Computed values

crystal  symmetry  method  remark  formation energy [eV atom⁻¹]
Ba$_2$TeSe$_2$S  P1  SCAN  doubtful: it includes the strain energy of another functional's geometry  -1.55
NaGaO$_2$ (sodium metagallate)  I-42d  SevenNet-0 (machine-learned potential)  -  -1.90
Hf2ZrVN4  P-6m2  DFT-PBEsol  -  -1.58
In$_2$GaBSb$_4$  Pmm2  DFT-PBEsol  -  0.16
MoVS$_3$Se  P3m1  optB88-vdW  doubtful: it includes the strain energy of another functional's geometry  -1.02
MgHfN$_2$  R-3m  RPA@r2SCAN  -  -1.60
LiInSe2  R-3m  hybrid DFT (HSE06)  -  -0.93
Cs4IrO4  C2/m  DFT-PBEsol  -  -1.22